Computed values

Calculations on Y6AlTe5 [C2/m] with r2SCAN+rVV10 yield a ⟨V_Bader⟩(Y) of 17.6 Å³, a ⟨V_Bader⟩(Al) of 37.0 Å³ and a ⟨V_Bader⟩(Te) of 40.9 Å³. Calculations on Cs3Ag2PbCl9 [P-3m1] with r2SCAN+rVV10 yield an enthalpy of formation of -1.54 eV per atom.